Simulation summary

monoclinic TiFe14Co26Ni4Cu2Ga16Ge (No. 6) | r2SCAN (remark: the magnetic order is undecided) | magnetic moment per atom 1.18 Bohr magnetons per atom
Ge2Ru3O10 (Cmmm) | r2SCAN | volume 10.1 A^3/atom
monoclinic ScNbFeAl3 (No. 8) | r2SCAN (remark: the magnetic order is undecided) | largest atomic magnetic moment 2.52 Bohr magnetons | spontaneous magnetization 0.00 T | magnitude of the spin polarisation of the Fermi-level density of states 0.00 % | magnetic energy difference ΔE = E_other − EFM (lowest-energy other order) -3 meV per magnetic atom
hexagonal KZr2O2N (No. 194), spin-unpolarized | r2SCAN | mass density 5.38 g/cm^3 | crystal binding energy relative to isolated atoms 6.11 eV per atom | DOS(EF) 0.042 per eV per atom